Simulation summary

CrIr3 in Pm-3m, Pd substituting for Cr, 1 in 8 by HSEsol => electronic density of states near the Fermi level (within about 0.4 eV) 0.580 states/eV per atom, near-EF spin polarization 21.63 %, total spin magnetic moment of the cell 7.98 μ_B, largest local magnetic moment (spin contribution) 2.875 μ_B
La2Rh2Bi in P4/mbm, No. 127 by GGA-PBEsol => a-axis lattice constant 7.683 Å, lattice constant c 3.900 Å, D_calc 9.990 g/cm³, mean NN distance 2.895 Å, shortest interatomic distance 2.844 Å
Hf5CuSb3 in P63/mcm, No. 193, Si substituting for Sb, 1 in 12 by HSE => electronic density of states near the Fermi level (within about 0.4 eV) 0.445 states/eV per atom
Ru2IrSi3 in P4/mmm, (101) surface, 5.6 Å film by r²SCAN => mean NN distance 2.392 Å, separation of the film's two opposite outermost atomic planes 4.707 Å, shortest interatomic distance 2.337 Å
Ti3Ga2N in P4132, No. 213, S substituting for N, 1 in 4 by optB88-vdW => electronic density of states near the Fermi level (within about 0.4 eV) 0.644 states/eV per atom
N2H3I3 in P21/m, neutral H vacancy (site 1 of 2), 32-atom cell by EV93 => calculated ε(lowest unoccupied) − ε(highest occupied) 0.352 eV
BeCdHgS3 in P3m1, neutral S-on-Hg antisite, 24-atom cell by HSE => calculated widest gap in the density of states around EF 0.948 eV, calculated ε(lowest unoccupied) − ε(highest occupied) 0.809 eV, total spin magnetic moment of the cell 2 μ_B, largest local magnetic moment (spin contribution) 0.672 μ_B
La2RhSn4 in Amm2, No. 38 by HSE12s => electronic density of states near the Fermi level (within about 0.2 eV) 0.426 states/eV per atom